Simulation summary

Calculations on a 2D sheet of monoclinic NbWTe4 [#8] (thickness 1 layer) with DFT (LDA) (remark: doubtful: it includes the strain energy of another functional's geometry) yield a formation energy of -0.12 eV per atom.

With DFT-r2SCAN, we obtain for the (10-10) face of hexagonal Zr3CuAl3Si2 [#189] (slab thickness = 17.4 Å) a surface energy per unit area of 1.82 J/m².

With DFT-HSE06, we obtain for the (110) surface of Mg5AgIn4 [P4/mmm] (6.9 Å film) (remark: doubtful: it includes the strain energy of another functional's geometry) a surface energy per unit area of 0.68 J/m².

With DFT-PBEsol, we obtain for monoclinic Na2PdZnO4 [#10] (remark: doubtful: the gap is so narrow that the bands may be inverted) a reciprocal of the direction-averaged inverse hole effective mass of 1.406 m0.

Calculations on the (11-20) face of trigonal Nb2Ru [#164] (slab thickness = 9.0 Å) with MS-PBEl yield a DOS within ~0.2 eV of E_F of 0.837 states/eV per atom.

Calculations on the (11-20) face of rhombohedral CrAlF6 [#148] (slab thickness = 7.4 Å) with DFT-HSE06 yield a magnetization M of 0.38 Bohr magnetons per atom.

Calculations on tetragonal Ti3Mo2Co [#123] with DFT-r2SCAN yield a formation energy of -0.16 eV per atom.

With DFT-HSE06, we obtain for monoclinic Nb2VO6 [#12] a theoretical bandgap of 2.08 eV.

Calculations on the (11-20) face of hexagonal Sc2N [#186] (slab thickness = 6.4 Å) with HISS (remark: doubtful: it includes the strain energy of another functional's geometry) yield a surface energy per unit area of 1.72 J/m².

Calculations on the (010) face of monoclinic Pb3CdSnTe5 [#8] (slab thickness = 9.0 Å) with vdW-DF2 (remark: doubtful: it includes the strain energy of another functional's geometry) yield a surface energy per unit area of 0.15 J/m².

With optB88-vdW, we obtain for trigonal RbSnInCl6 [#149] an electron band mass of 1.35 m0.

Calculations on a V_Ni (q = 0) center (site 1 of 5) in tetragonal MoNi14Ga [#123] (32-atom host supercell, chemical potentials taken from the elemental phases) with GAM (remark: doubtful: it includes the strain energy of another functional's geometry) yield a defect formation enthalpy ΔH_f of 1.91 eV.

With DFT-HSE06, we obtain for tetragonal Cd2Sn2Se3Te [#99] a DOS within ~0.4 eV of E_F of 0.106 states/eV per atom.

With DFT-r2SCAN, we obtain for the (11-20) surface of Mg2Ag3In [P-3m1] (4.7 Å film) a work function Φ of 4.02 eV.

Calculations on a Zn_Si center in tetragonal MoNi2Si2 [#127] (site fraction 1/12) with r2SCAN+SOC yield a DOS within ~0.4 eV of E_F of 0.430 states/eV per atom.

With DFT (LDA), we obtain for the (100) face of monoclinic CaYAgS3 [#11] (slab thickness = 21.9 Å) an electron affinity χ of 4.89 eV.

With HSEsol, we obtain for monoclinic Mg5Rh6Sn [#12] a DOS within ~0.4 eV of E_F of 0.312 states/eV per atom.

With DFT-HSE06, we obtain for a (10-10)-cut slab of CaMgAu2 (~9 Å thick, indexed on the ordered crystal's axes, outermost Au replaced by Cu) a theoretical bandgap of 0.00 eV.

Calculations on a Cu_Au center in trigonal Pt3Au2 [#164] (site fraction 1/14) with DFT-r2SCAN yield a DOS within ~0.4 eV of E_F of 0.867 states/eV per atom.

With DFT-r2SCAN, we obtain for the (001) surface of CaCoF4 [I41/a] (10.9 Å film) a valence band maximum below the vacuum level of 5.81 eV.

With DFT (LDA), we obtain for a V_Al (q = 0) center (site 4 of 4) in trigonal InAl2As3 [#156] (supercell size: 36 atoms) (remark: doubtful) a net spin magnetisation per cell of 0.065 Bohr magnetons and a largest atomic spin magnetic moment of 0.006 Bohr magnetons.

With r2SCAN+D3(BJ), we obtain for tetragonal BeCd2SeTe2 [#119] an electron band mass of 0.14 m0.

With r2SCAN+rVV10, we obtain for a V_As (q = 0) center in rhombohedral Fr3Cu3As2 [#166] (32-atom host supercell, chemical potentials taken from the elemental phases) (remark: doubtful: it includes the strain energy of another functional's geometry) a defect formation enthalpy ΔH_f of 3.07 eV.

With HSE12s, we obtain for the (100) face of tetragonal CaTiIr2Ge [#119] (slab thickness = 4.0 Å) (remark: doubtful: it includes the strain energy of another functional's geometry) a surface energy per unit area of 1.52 J/m².

With DFT-PBEsol, we obtain for orthorhombic VIr5 [#65] a DOS within ~0.2 eV of E_F of 0.635 states/eV per atom, a Hill-averaged shear modulus G_H of 231.3 GPa, an E_Hill of 572.5 GPa, a ν_H of 0.237, a v_L (polycrystal) of 5.750 km/s and an aggregate shear-wave velocity V_S of 3.374 km/s.

Calculations on trigonal Ti3VC2Sb2 [#156] with DFT-HSE06 yield a theoretical bandgap of 0.00 eV.

Calculations on a V_N (q = 0) center (site 5 of 6) in monoclinic Y2Sc3AlN6 [#6] (supercell size: 24 atoms) with DFT-r2SCAN yield an avg. 1NN radial relaxation around the defect (+ outward, − inward) of 0.075 Å and a maximum host-atom displacement of 0.156 Å.

Calculations on tetragonal TiRhCu2 [#139] with optB88-vdW yield a DOS within ~0.4 eV of E_F of 0.427 states/eV per atom.

Calculations on LaIrRhAs2 [P4/nmm] with HISS yield a DOS within ~0.2 eV of E_F of 0.401 states/eV per atom.

With PET-OMat-S (machine-learned potential), we obtain for a V_Ti (q = 0) center (site 2 of 3) in trigonal titanium(III) sulfide [#163] (titanium-rich, 40 atoms/cell) a defect formation enthalpy ΔH_f of 2.47 eV.

Calculations on cubic ScIrPtZn [#216] with DFT-r2SCAN yield a volume per atom of 15.4 Å³ per atom.

With rev-vdW-DF2, we obtain for a neutral Pd-on-La antisite (8-fold site) in La2PdGe2 [C2/m] (30-atom cell, from the pure elements) (remark: doubtful: it includes the strain energy of another functional's geometry) a defect formation enthalpy ΔH_f of 1.84 eV.